With our DFT code (PBE-D3), we obtain for BMe(SC(C)(C)C)(SC(C)C), 150 °C a reaction energy on oxide of -0.50 eV, a log (base 10) of the selectivity factor for oxide of -0.31, a log10 of the precursor exposure needed to coat the hole, in Pa·s of 7.52 and a log10 of the fractional coverage of the slower surface of -0.11.

Calculations on (dimethylamino)trimethylgermane at 320 °C with B3LYP-D3(BJ) yield a reaction energy on oxide of -0.65 eV.

Calculations on bis(dimethylamino)silane at 100 °C with PySCF (B3LYP, small basis) yield a reaction energy on oxide of -0.64 eV, a log (base 10) of the selectivity factor for oxide of 9.27, a log10 of the precursor exposure needed to coat the hole, in Pa·s of 8.32 and a log10 of the fractional coverage of the slower surface of -8.79.